Calculated properties

amorphous SiO2 with 4.1 Si-CH3 per nm², etch step (*O)3Si(CH3) + HF(g) → (*O)2SiF(CH3) + *OH (HF breaking the Si-O back bond), at the Si that starts bonded to O at 1.62, O at 1.64, O at 1.67 and C at 1.85 Å, whose 1.62 Å bond breaks, 1.45 nm² cell by HSE06-D3(BJ)//r2SCAN+rVV10 with a ωB97M-V cluster correction (remark: not checked against measurements; may include the release of crowding strain; one patch of a glass that a learned potential made; one site of one small amorphous model) → relative energy of the product (separated reactants = 0) -0.11 eV
the reaction AlH2I* → AlHI* + H* on Al-terminated θ-CuAl2(001) by r2SCAN+rVV10//rev-vdW-DF2 (remark: this method puts whole depositions too far uphill) → ΔE$_{rxn}$ (species adsorbed separately) 0.27 eV
AlI$_3$* → AlI$_2$* + I* on the Al-terminated Al$_3$Ti(110) surface by RPBE//rev-vdW-DF2 (remark: this method puts whole depositions too far uphill) → ΔE$_{rxn}$ (species adsorbed separately) -0.14 eV
clean Ru(0001), reaction NH2* → NH* + H* (ligand's decomposition on a metal; following NH3 → NH2* + H), surface supercell of 1.01 nm² by RPBE//r2SCAN+rVV10 (remark: not checked against measurements) → ΔE$_{rxn}$ -0.50 eV
the reaction TaF* → Ta* + F* on N-terminated ε-TaN(10-11) by rev-vdW-DF2 (remark: this method puts whole depositions too far uphill) → ΔE$_{rxn}$ (species adsorbed separately) 0.64 eV
CH$_2$C* → CHC* + H* on the Si-terminated NbSi$_2$(10$\bar{1}$2) surface by RPBE//rev-vdW-DF2 (remark: not checked against measurements) → ΔE$_{rxn}$ (species adsorbed separately) -0.12 eV
reaction MoH2(EtCp)2* + O* → MoH2(cyclo[C(CHCH3)CHCHCHCH])(EtCp)* + OH* on Mo(110) by RPBE//rev-vdW-DF2 (remark: this method puts whole depositions too far uphill) → ΔE$_{rxn}$ (species adsorbed separately) 0.84 eV
Si(001)-(2×1):Cl, reaction SiH2(g) + Cl* → SiH2Cl* (insertion in a surface bond) at a surface Si atom, surface supercell of 2.36 nm² by rev-vdW-DF2//r2SCAN+rVV10 (remark: not checked against measurements; a structure isn't fully relaxed) → product energy referenced to the separated reactants -2.63 eV